| Formula | Space group | Functional | Remark | Result |
|---|---|---|---|---|
| FeRh<sub>2</sub>Se<sub>4</sub> | C2/m, #12 | r²SCAN | - | energy of formation -0.44 eV/atom |
| Cu2SnSe2S | Cmc21 | r²SCAN | - | bulk modulus 65 GPa |
| Li<sub>4</sub>Mn<sub>3</sub>O<sub>8</sub> | R-3m, #166 | Boltzmann equation in r²SCAN+U | without scattering by spins | ratio of the best direction's lattice thermal conductivity to the worst's at 300 K by the Boltzmann equation in r2SCAN+U 2.96; lattice thermal conductivity in its worst direction at 300 K by the Boltzmann equation in r2SCAN+U 5.66 W/(m K); mean lattice thermal conductivity in r2SCAN+U at 300 K 13.05 W/(m K) |
| GaN<sub>2</sub>Ti<sub>4</sub> | Cmcm, #63 | r²SCAN | - | resistivity at 300 K of a square wire 8 nm wide in r2SCAN, with any correction for spin-orbit coupling 26.1 μΩ cm; Drude lifetime of the electrons at 300 K in r2SCAN, with any correction for spin-orbit coupling 14.6 fs; phonon-limited resistivity at 77 K by Ziman's formula 2.92 μΩ cm; plasma energy in r2SCAN, with any correction for spin-orbit coupling 3.07 eV; rise of the phonon-limited resistivity with temperature at 300 K in r2SCAN, with any correction for spin-orbit coupling 0.431 % per K; ratio of the highest to the lowest resistivity by direction in r2SCAN, with any correction for spin-orbit coupling 4.02 |
| hexagonal O<sub>2</sub>SY<sub>2</sub> | P-3m1, #164 | AMSET without the carriers' screening of phonons (r²SCAN's bands fitted to HSE06's, with spin-orbit coupling) | - | mobility of holes at 600 K by AMSET 4 cm²/(V s); peak power factor with holes at 600 K by AMSET 5.4 μW/(cm K²); Seebeck coefficient with 10¹⁹ holes per cm³ at 600 K by AMSET 449 μV/K; peak figure of merit with holes at 600 K for an assumed lattice 0.25; mobility of holes at 600 K by AMSET along the second-best axis 6 cm²/(V s); rate at which polar phonons scatter holes in the pure crystal at 600 K 326.7 per ps |
| Rb2PaF7 | C2/c | DD-RSH-CAM with spin-orbit coupling | - | computed excess of the least direct gap over the band gap by DD-RSH-CAM 0.00 eV |
| HfO<sub>4</sub>Ti | P2<sub>1</sub>2<sub>1</sub>2, #18 | r²SCANh | without LO-TO splitting | top optical phonon 813 cm-1 |
| Zr5InPb3 | P63/mcm | r²SCAN | - | energy of formation -0.41 eV/atom |